Task: estimate the PET-OMat-S (machine-learned potential) result for Ga1 N6 Sc5 [P-6m2, No. 187] (under uniaxial strain of +3% in the [0001] direction, other dimensions fixed).
Answer: E(ε) − E(0) 9.704 meV atom⁻¹ and σ (uniaxial, tension positive) 7.372 GPa

Task: estimate the PET-OMAD-S (machine-learned potential) result for Zn2STe [P-4m2] (-2.25% biaxial strain in the (110) plane, other dimensions held).
Answer: E(ε) − E(0) 10.22 meV atom⁻¹ and avg. in-plane stress (+ = tension) -3.273 GPa

Task: estimate the EDIP (force field) result for 8H-SiC (+0.8% isotropic strain within the (10-10) plane).
Answer: E(ε) − E(0) 2.010 meV atom⁻¹ and avg. in-plane stress (+ = tension) 3.840 GPa

Task: estimate the PET-OMat-S (machine-learned potential) result for ordered Hf0.5Ti0.5O2 [P2_1, No. 4] (-1.6% isotropic strain within the (001) plane).
Answer: E(ε) − E(0) 6.834 meV atom⁻¹ and avg. in-plane stress (+ = tension) -6.562 GPa

Q: What does PET-OMat-S+D3(BJ) (machine-learned potential) give for Al2 Ga1 N6 Sc3 [Amm2, No. 38] (+1.2% isotropic strain within the (100) plane)?
A: The E(ε) − E(0) is 3.766 meV atom⁻¹ and the avg. in-plane stress (+ = tension) is 4.118 GPa.

Task: estimate the SevenNet-l3i5 (machine-learned potential) result for monoclinic GaAlO3 [C2/m] (-0.75% biaxial strain in the (001) plane).
Answer: E(ε) − E(0) 1.293 meV atom⁻¹ and avg. in-plane stress (+ = tension) -2.662 GPa

Q: What does PET-OMAD-S (machine-learned potential) give for TiTaAl6 [Cmmm] (+3% biaxial strain in the (010) plane, other dimensions held)?
A: The E(ε) − E(0) is 24.51 meV atom⁻¹ and the avg. in-plane stress (+ = tension) is 7.872 GPa.

Q: What does SevenNet-0 (machine-learned potential) give for Fe3 Ni2 [C2/m, No. 12] (-0.75% axial strain in the [001] direction)?
A: The E(ε) − E(0) is 0.445 meV atom⁻¹ and the σ (uniaxial, tension positive) is -1.682 GPa.

Task: estimate the GFN1-xTB (tight binding) result for In6PAs5 [Pm] (+1.5% shear strain between [001] and [100]).
Answer: E(ε) − E(0) 0.239 meV atom⁻¹ and shear stress 0.191 GPa

Q: What does MACE-MPA-0 (machine-learned potential) give for ordered Zr0.5Ti0.5N [P4/mmm, No. 123] (-0.5% axial strain in the [001] direction)?
A: The E(ε) − E(0) is 0.366 meV atom⁻¹ and the σ (uniaxial, tension positive) is -2.117 GPa.

Q: What does LDA give for Ge1 Si3 Sn2 [Imm2, No. 44] (biaxially strained by +2% in the (001) plane, cell otherwise fixed)?
A: The E(ε) − E(0) is 9.491 meV atom⁻¹ and the avg. in-plane stress (+ = tension) is 3.038 GPa.

Task: estimate the GGA-PBE result for Al2 Ga3 In1 N6 [P-4m2, No. 115] (-0.75% isotropic strain within the (110) plane).
Answer: E(ε) − E(0) 1.016 meV atom⁻¹ and avg. in-plane stress (+ = tension) -1.830 GPa

Q: What does PET-OMat-S (machine-learned potential) give for YGaAlN3 [Imm2] (+2.4% biaxial strain in the (001) plane, other dimensions held)?
A: The E(ε) − E(0) is 16.88 meV atom⁻¹ and the avg. in-plane stress (+ = tension) is 9.613 GPa.

Q: What does LDA give for Pb3 S1 Se2 [C2/m, No. 12] (+1.2% isotropic strain within the (001) plane)?
A: The E(ε) − E(0) is 2.000 meV atom⁻¹ and the avg. in-plane stress (+ = tension) is 1.010 GPa.

Task: estimate the WC result for Ag2 Al1 Ga1 S4 [I-4, No. 82] (biaxially strained by +2.4% in the (001) plane, cell otherwise fixed).
Answer: E(ε) − E(0) 11.74 meV atom⁻¹ and avg. in-plane stress (+ = tension) 3.508 GPa

Task: estimate the PET-OMat-S+D3(BJ) (machine-learned potential) result for 1T-HfSe2 [P-3m1] (-1.5% uniaxial strain along [11-20]).
Answer: E(ε) − E(0) 1.883 meV atom⁻¹ and σ (uniaxial, tension positive) -1.673 GPa

Q: What does PET-OMat-S (machine-learned potential) give for ordered TiSi0.5Ge0.5 [P2_1/m, No. 11] (+0.5% isotropic strain within the (001) plane)?
A: The E(ε) − E(0) is 0.540 meV atom⁻¹ and the avg. in-plane stress (+ = tension) is 1.121 GPa.

Q: What does MACE-MPA-0 (machine-learned potential) give for alpha-ThSi2-type LaSi2 (shear strain of +4.5% between the [110] and [001] directions)?
A: The E(ε) − E(0) is 6.771 meV atom⁻¹ and the shear stress is 2.240 GPa.

Task: estimate the PET-MAD-S 1.6+D3(BJ) (machine-learned potential) result for Br2 Cd1 Cl2 Zn1 [Cm, No. 8] (+3% isotropic strain within the (100) plane).
Answer: E(ε) − E(0) 10.91 meV atom⁻¹ and avg. in-plane stress (+ = tension) 2.273 GPa

Task: estimate the PET-MAD-S 1.6 (machine-learned potential) result for InGaN2 [P3m1] (+1% biaxial strain in the (10-10) plane).
Answer: E(ε) − E(0) 2.602 meV atom⁻¹ and avg. in-plane stress (+ = tension) 2.992 GPa

Q: What does SevenNet-l3i5 (machine-learned potential) give for MgCdZnO3 [P-3m1] (+1% biaxial strain in the (11-20) plane)?
A: The E(ε) − E(0) is 1.678 meV atom⁻¹ and the avg. in-plane stress (+ = tension) is 2.410 GPa.

Task: estimate the GFN1-xTB (tight binding) result for ordered Sn0.1Si0.4Ge0.5 [Cm, No. 8] (+2.4% isotropic strain within the (010) plane).
Answer: E(ε) − E(0) 11.59 meV atom⁻¹ and avg. in-plane stress (+ = tension) 3.157 GPa

Task: estimate the GGA-PBEsol result for SnGeSi14 [P-42m] (-4.5% uniaxial strain along [100], other dimensions held).
Answer: E(ε) − E(0) 19.49 meV atom⁻¹ and σ (uniaxial, tension positive) -6.604 GPa

Task: estimate the rSCAN result for antifluorite Li2Te [Fm-3m] (+2.25% uniaxial strain along [001], other dimensions held).
Answer: E(ε) − E(0) 1.624 meV atom⁻¹ and σ (uniaxial, tension positive) 1.049 GPa

Task: estimate the rev-vdW-DF2 result for anatase TiO2 (+2.4% axial strain in the [001] direction).
Answer: E(ε) − E(0) 1.862 meV atom⁻¹ and σ (uniaxial, tension positive) 2.079 GPa

Q: What does PET-MAD-S 1.6 (machine-learned potential) give for delta-TiH2 [Fm-3m] (-1.2% uniaxial strain along [111])?
A: The E(ε) − E(0) is 0.322 meV atom⁻¹ and the σ (uniaxial, tension positive) is -1.184 GPa.

Task: estimate the GGA-PBE result for Ge1 O6 Si2 [C2, No. 5] (under uniaxial strain of +2% in the [001] direction, other dimensions fixed).
Answer: E(ε) − E(0) 1.571 meV atom⁻¹ and σ (uniaxial, tension positive) 1.833 GPa

Task: estimate the PET-OMAD-S (machine-learned potential) result for Ni1 Pt1 Si2 [Pmn2_1, No. 31] (biaxially strained by -3.6% in the (010) plane, cell otherwise fixed).
Answer: E(ε) − E(0) 46.64 meV atom⁻¹ and avg. in-plane stress (+ = tension) -17.14 GPa

Task: estimate the SevenNet-0 (machine-learned potential) result for In1 O3 Sc1 [R32, No. 155] (+3% isotropic strain within the (0001) plane).
Answer: E(ε) − E(0) 19.83 meV atom⁻¹ and avg. in-plane stress (+ = tension) 8.321 GPa

Q: What does GFN1-xTB (tight binding) give for hcp Ru (+1% isotropic strain within the (0001) plane)?
A: The E(ε) − E(0) is 4.202 meV atom⁻¹ and the avg. in-plane stress (+ = tension) is 4.480 GPa.

Q: What does PET-MAD-S 1.6 (machine-learned potential) give for Mo6AgS8 [R-3] (+1.5% uniaxial strain along [1-100])?
A: The E(ε) − E(0) is 0.408 meV atom⁻¹ and the σ (uniaxial, tension positive) is 0.526 GPa.

Task: estimate the PET-OMAD-S (machine-learned potential) result for C1 Hf1 Mo5 N5 [P3m1, No. 156] (-3% isotropic strain within the (11-20) plane).
Answer: E(ε) − E(0) 36.06 meV atom⁻¹ and avg. in-plane stress (+ = tension) -19.61 GPa